DFT results

HISS predicts that a normal As–As bond in the vicinity of the In₀.₅Ga₀.₅As(001)/Al₂O₃ interface (In₀.₅Ga₀.₅As with As termination) (1.2 Å into the In0.5Ga0.5As from interface 1, the upper As-terminated (001) face of In0.5Ga0.5As against Al2O3, at a site bonded to 1 As + 1 Ga + 1 In) (remark: one site in one model; shallow levels aren't counted) has a most stable defect charge state with the Fermi energy at the valence-band maximum of In₀.₅Ga₀.₅As of 1 e and a stable charge q at the In₀.₅Ga₀.₅As conduction-band edge Fermi level position of 0.00 e.
DD-r2SCAN predicts that Pt in an interstitial position (Ptᵢ) in 4H-SiC (P6₃mc) (spin-polarized, total moment 0 μB at charge state +2 and 1 μB at charge state +1) (remark: such values missed their lab check) has an emission linewidth at 0 K for electron capture by the +2 charge state of 0.29 eV.
r²SCAN gives interstitial Ru in amorphous Ta₅₀N₃₂O₁₈ (relaxed from the largest voids, site-averaged) (remark: not checked against measurements; a learned potential made the glass; the glass settled further at some sites) a solution energy with bulk ruthenium as the reference state of 0.54 eV.
GGA-PBEsol predicts that Al (Fm3̄m) (sheared along [112̄] on the (111) plane with hydrostatic pressure held at 8 GPa, remaining stresses relaxed, stress and strain referenced to the hydrostatically compressed crystal) (remark: past the first instability in r2SCAN) has a τ_true at shear strain γ = 17.5% of 4.53 GPa, a τ_true at shear strain γ = 18.8% of 4.59 GPa, a τ_true at shear strain γ = 21% of 4.49 GPa and a τ_true at shear strain γ = 24.5% of 3.96 GPa.
B2GP-PLYP-D3(BJ)//ωB97X-D3(BJ) gives the gas-phase electron–InF₂Cl collision process yielding the InFCl⁺ fragment ion, a neutral F atom and 2 free electrons (remark: not checked against measurements) a thermochemical reaction threshold ΔE(0 K) of 12.90 eV.
ωB97M-V//ωB97X-D3(BJ) gives gaseous GeMe3Cl (name: chlorotrimethylgermane) (remark: the ion is at best metastable) a Ge 4p character of the excess-electron orbital in the fragmented anion of 66 %, a C 2p character of the excess-electron orbital in the fragmented anion of 12 %, a H 1s character of the excess-electron orbital in the fragmented anion of 9 %, a Ge 4s character of the excess-electron orbital in the fragmented anion of 9 % and an excess-electron orbital RMS radius, dissociated anion of 1.9 Å.
optB88-vdW//r2SCAN+rVV10 gives the reaction HCOOH → O2CH* + H* (by O-H scission, opening one of the surface's Si-O bonds) on methylated amorphous SiO₂ as a model for SiOCH, with 2.8 Si–CH₃ nm⁻² and 1.4 OH nm⁻² (simulation cell cross-section 1.45 nm²) (remark: r2SCAN+rVV10 missed its lab check on barriers; one patch of a glass that a learned potential made; the slab may have a lower form) an E_a from the adsorbed state of 1.65 eV and a transition-state energy relative to the separated reactants of 0.80 eV.
optB88-vdW//rev-vdW-DF2 predicts that the reaction HfCl4* → HfCl3* + Cl* on Hf/N-terminated HfN(100) (remark: the same calculation in rev-vdW-DF2 missed its lab check; the program warned about an electronic state) has a transition-state energy relative to the adsorbed reactant of 1.18 eV and a TS energy vs. gas-phase reactant of -3.35 eV.
rev-vdW-DF2 on r2SCAN+rVV10 geometries gives the reaction Si-H + H2O → Si-OH + H2 of one molecule with one Si-H bond in a-SiCN:H (39 at.% H, Si₃₆N₂₂C₂₈H₅₄) (search over bonds of this kind, lowest result) (remark: the same calculation in r2SCAN+rVV10 missed its lab check on reaction energies; the glass is a bond-switching model) an energy of reaction (referenced to the free gas and pristine glass, with the byproduct desorbed to the gas phase, negative when favorable) of -1.19 eV.
transition-state theory on optB88-vdW//r2SCAN+rVV10 (no better than guessing on published processes) predicts that the initial uptake of MoO2Cl2 with no inhibitor on (2×1)-reconstructed Si(100) with each dimer atom capped by a single Cl compared with amorphous HfO₂ bearing 6.7 OH/nm² (under 10 Pa of precursor) (remark: r2SCAN+rVV10 missed its lab check on sticking probabilities; first steps on ideal surfaces, not a film's selectivity; one patch of a glass that a learned potential made; the limits are for a further step that takes 1 s or no time; this approach missed its lab check on selectivity) has a lower-limit uptake-rate ratio of chlorine-passivated silicon to HfO₂ at 250 °C (log10 scale) of -13.8, a lower-limit uptake-rate ratio of chlorine-passivated silicon to HfO₂ at 400 °C (log10 scale) of -14.7, a lower-limit uptake-rate ratio of chlorine-passivated silicon to HfO₂ at 550 °C (log10 scale) of -15.2, an upper-bound log10 relative uptake rate on Cl-passivated Si with respect to HfO₂ at 250 °C of -7.0, an upper-bound log10 relative uptake rate on Cl-passivated Si with respect to HfO₂ at 400 °C of -6.6 and an upper-bound log10 relative uptake rate on Cl-passivated Si with respect to HfO₂ at 550 °C of -6.2.
RPBE//r2SCAN+rVV10 gives initially bare Mo(100), after adsorbing 20.2 Cl per nm² (0.79 nm² cell) (remark: a rebuilt layer, which a real surface needn't reach; its electronic state is in doubt; r2SCAN+rVV10 missed its lab check on level shifts; r2SCAN+rVV10's magnetism here may be an artefact) a work function Φ of 5.09 eV and a work function change relative to the unmodified surface of 1.18 eV.
r²SCAN gives an O atom (bonded to 1 In and 2 Zn; 3.56 Å from the defect) at interstitial H (charge -1; as a hydroxyl; nearest metals Zn at 2.4 Å, Zn at 2.4 Å, Zn at 2.5 Å, In at 2.7 Å and In at 3.0 Å) in In-Zn-O in the amorphous phase (In:Zn at. ratio 1:1) (remark: such values missed their lab check; a learned potential made the glass; it may ionize in a larger cell; metals trap two of the electrons, and in HSE06 such forms are almost never as stable as charge +1) a C_Q(¹⁷O) of 4.04 MHz and an electric field gradient asymmetry parameter of 0.09.
transition-state theory on HSE06-D3(BJ)//r2SCAN+rVV10 predicts that tetrakis(dimethylamido)hafnium adsorbed on a full inhibitor layer of acetylacetone (enol) (bound by Hacac + OH* → C5H7O2* + H2O; 2.8 per nm²) on Cu₂O(100) with a bridging OH density of 5.6 nm⁻², as a model of the native oxide on Cu (A = 1.43 nm², P = 10 Pa) (remark: not checked against measurements; with estimated vibrations) has a log10 of the equilibrium fractional coverage by the intact molecule at 250 °C, ignoring reactions of -9.8.
GGA-PBEsol predicts that the band of the Ge-Si stretch of SiH bonded to two Cl and Ge (mixed with the skeletal bend at SiH bonded to two Cl and Ge; one mode per cell) at the reacting site after the step SiH2Cl2(g) → SiHCl2* + H* (at the two atoms of one dimer (bare Ge and bare Ge)) on bare Si(001)-2×1 (supercell cross-section 2.4 nm²) (remark: the product may have lower forms) has an average interatomic distance in the bonds that stretch of 2.367 Å.
r2SCAN-D4/SMD//B3LYP-D4 gives neutral V–O bond hydrolysis in VO(OH)₂–OVO(OH)₂ (V₂O₅ cluster model) in water (microsolvated by 3 additional waters, hydrolysis in pure water) (remark: this method missed its lab check; includes the metal's uptake of water; the metal may hold too few waters; forms with a further bridge, which can be much lower, were left out) a relative Gibbs energy of the pre-reactive complex (25 °C, separated reactants as zero) of 8.8 kJ/mol, a Gibbs free energy of activation for V–O bond cleavage at 25 °C relative to the separated reactants of 60.2 kJ/mol and a product-complex free energy at 25 °C, referenced to the free reactants of 24.7 kJ/mol.
DD-PBE0 on HSE06 geometries gives Mn at the Ga position (Mn_{Ga}) in InGaZnO₄ (P2/m) (row-ordered Ga/Zn, charge state 0, S = 2, approximately Cs symmetry) a net unpaired spin on all gallium atoms combined of 0.01 electrons, a net unpaired spin on all indium atoms combined of 0.01 electrons, a net unpaired spin on all manganese atoms combined of 3.77 electrons, a net unpaired spin on all oxygen atoms combined of 0.18 electrons and a net unpaired spin on all zinc atoms combined of 0.02 electrons.
RPBE//rev-vdW-DF2 gives the reaction MoI4* + H* → MoI3* + HI* on Si-terminated Mo5Si3(110) (remark: this method puts whole depositions too far uphill) a Δ_rE for separately adsorbed species of -0.17 eV.
rev-vdW-DF2 gives Si(CH₃)(OC(CF₃)(CHC(CF₃)(O)))* on Ir(111) (remark: this method missed its lab check) a formation energy w.r.t. CH₄(g), SiH₄(g), H₂O(g), HF(g) and H₂(g) of 6.12 eV.
GGA-PBEsol gives Zr-substituted perovskite SrTiO₃ (1 Zr on Ti sites per 4 formula units) (P4 phase, (001) film, biaxial strain of -3%, a ≤ b in pseudocubic notation) (remark: the same calculation in PBEsol on the r2SCAN+rVV10 structure missed its lab check; for one orientation of the dopants) an ε_∞ along a of 5.74, an electronic dielectric constant ε_∞ along b of 5.74 and an ε_∞ along c of 5.34.
ωB97M-V/SMD//B3LYP-D4 predicts that Ga–As bond scission in aqueous Ga(OH)₂(H₂O)-AsH₂, a molecular model of GaAs, by H2O with the aid of NH₃ (3 additional explicit water molecules, 1 M etchant, hydrolysis) (remark: this method missed its lab check; the metal has fewer neighbors than in many solids, so may react far more easily than its film; the metal may hold too few waters; ωB97M-V's barriers on metals are below measured ones) has a gas-phase electronic energy term in the Gibbs free energy barrier ΔG‡ at 25 °C of 130.4 kJ/mol, a contribution of implicit solvation to the free energy of activation at 25 °C of -21.0 kJ/mol, a zero-point correction to the Gibbs free energy barrier at 25 °C of -18.0 kJ/mol, a ΔH‡_thermal (25 °C, excl. ZPE) of 0.3 kJ/mol and a −TΔS‡ at 25 °C of -1.5 kJ/mol.
r²SCAN gives an O atom (bonded to 3 Ga; 2.92 Å from the defect) at interstitial H (charge -1; as a hydroxyl; nearest metals Ga at 2.4 Å, Ga at 2.4 Å, Ga at 2.5 Å, Ga at 2.5 Å and Ga at 2.6 Å) in Ga-Zn-O in the amorphous phase (Ga:Zn at. ratio 2:1) (remark: such values missed their lab check; a learned potential made the glass; metals trap two of the electrons, and in HSE06 such forms are almost never as stable as charge +1) a C_Q(¹⁷O) of 3.87 MHz and an electric field gradient asymmetry parameter of 0.70.
r2SCAN+rVV10 predicts that the reaction [CH3O]* + Hf(NMe2)4 → NMe2* + [CH3O]Hf(NMe2)3 (Hf(NMe2)4 = tetrakis(dimethylamido)hafnium) at a full inhibitor layer of trimethoxy(propyl)silane (bound by Si(nPr)(OMe)3 → SiC5H13O2* + CH3O*; 1.7 per nm²) on pristine (100) surface of TiN (simulation cell cross-section 1.78 nm²) (remark: an unconfirmed saddle) has a partial charge of the reacting Ti atom at the transition state from Bader analysis of 1.96 e, a partial charge of the reacting O atom at the transition state from Bader analysis of -1.22 e, a partial charge of the reacting Hf atom at the transition state from Bader analysis of 2.47 e and a partial charge of the reacting N atom at the transition state from Bader analysis of -1.18 e.
HSE gives an aluminum–oxygen divacancy (V_{Al}–V_{O}) in θ-Al₂O₃ (C2/m) (charge +1, spin 1, on the Al site with 4 O at a mean 1.77 Å and the O site with 3 Al at a mean 1.83 Å, about C1 symmetry, nucleus: Al with 4 O at 1.76 to 1.79 Å, 6.04 Å from the atom with the most spin) (remark: the isotropic part lacks core polarization) a principal ²⁷Al hyperfine coupling of smallest magnitude of -6.98 MHz, a principal ²⁷Al hyperfine coupling of second-largest magnitude of -8.02 MHz and a ²⁷Al principal hyperfine constant A_ii (largest in magnitude) of -8.48 MHz.
DFT-LDA gives monoclinic P21/c ZrO₂ (pinned to the (011) surface mesh of the polar phase at +2% biaxial strain, own lowest-energy film orientation) (remark: not checked against measurements) a ⟨ε^S⟩, static relative permittivity of 21.6, a static permittivity normal to the film (at fixed strain, with its long axis at about 45° to the film's normal, its twofold axis in the film's plane and the normal within its obtuse angle) of 22.8, a tr(ε_∞)/3 of 5.54, a minimum principal static dielectric constant (clamped, constant strain) of 19.8, an ε_2^S (static, ε_1^S ≤ ε_2^S ≤ ε_3^S, principal values) of 21.8 and a maximum principal static dielectric constant, strain-clamped of 23.3.
spin-polarized r2SCAN+rVV10 on geometries relaxed without spin predicts that tetragonal (P4mm) PbTiO₃(001) sandwiched between short-circuited Pt(001) electrodes (13 cation planes thick, ending in TiO2, fcc Pt strained to fit the film, abrupt single-domain model) (remark: the same calculation in r2SCAN+rVV10 missed its lab check; a band edge is near the Fermi level in r2SCAN+rVV10, so carriers may spill into the film; includes any change in the interface's bonding) has an electron barrier change ΔΦ_n upon polarization switching (away from the electrode minus toward it) of 0.53 eV.
ωB97M-V//PBE0-D3(BJ) gives the gas-phase reaction ZrEt(NMe2)3 → ZrH(NMe2)3 + C2H4 (remark: not checked against measurements) a ΔH^‡(298 K), single step of 135.9 kJ/mol, a one-step Gibbs energy of the transition state relative to the reactants at 298 K and 1 bar of 141 kJ/mol, a one-step Gibbs energy of the transition state relative to the reactants at 500 K and 1 bar of 143 kJ/mol and a one-step Gibbs energy of the transition state relative to the reactants at 700 K and 1 bar of 146 kJ/mol.
LDA on r2SCAN+rVV10 geometries predicts that tetragonal (P4mm) BaTiO₃(001) sandwiched between short-circuited Pt(001) electrodes (monodomain ferroelectric of 17 cation planes with TiO₂ terminations, biaxially strained by -3%, fcc platinum epitaxially strained to it, atomically sharp interfaces) (remark: not checked against measurements; a band edge is near the Fermi level in r2SCAN+rVV10, so carriers may spill into the film) has an out-of-plane E-field in the film (negative if depolarizing) of -1.8 MV/cm.
HSE gives Si in an interstitial position (Siᵢ) in wurtzite CdSe (P6₃mc) (remark: a lower state may be missing; spin-orbit coupling matters here, and is left out; this method missed its lab check) a transition level ε(+/0) measured from the VBM of 1.54 eV and a transition level ε(+/0) measured down from the CBM of 0.05 eV.
r²SCAN gives a Ga atom (bonded to 4 O; 3.12 Å from the defect) at interstitial H (charge +1; as a hydroxyl; nearest metals In at 2.6 Å, In at 2.7 Å, In at 2.8 Å, Ga at 2.8 Å and In at 3.0 Å) in amorphous In-Ga-Zn oxide (In:Ga:Zn = 3:1:1) (remark: not checked against measurements; a learned potential made the glass; without the cell's charged background, about 0.2 eV higher per unit of positive charge; with the core hole its sign may differ) an initial-state Ga 1s binding energy relative to the average for gallium in the defect-free film of 0.24 eV and an initial-state Ga 1s core-level binding energy shift relative to the same atom in the defect-free structure of 0.11 eV.
B2GP-PLYP-D3(BJ)//ωB97X-D3(BJ) gives the gas-phase dissociation GaMe(SH) → GaMe + SH (remark: not checked against measurements) a bond dissociation energy at 0 K of 2.05 eV.
ωB97X-D3(BJ) gives gaseous [(AlBr3)2]⁻ (doublet, rearranged, anion of: aluminium tribromide dimer) a minimum Hirshfeld charge on a single Al atom of 0.22 e, a Hirshfeld charge of the most positive aluminum atom of 0.23 e, a Hirshfeld charge on each Br atom of -0.24 e, a Hirshfeld spin population on each Al atom of 0.30 and a Hirshfeld spin population on each Br atom of 0.07.
RPBE on rescaled rev-vdW-DF2 geometries gives Br in place of one Ni atom in the top plane of the ferromagnetic Ni(111) surface (off-site relaxation of Br) (remark: the same calculation in rev-vdW-DF2 missed its lab check on pure metals) an E_sub (Br from HBr(g) − ½ H₂(g), Ni to FM bulk Ni) of -0.26 eV and a segregation energy ΔE_seg referenced to a like site 4.0 Å beneath the surface (negative values favour this site) of -3.51 eV.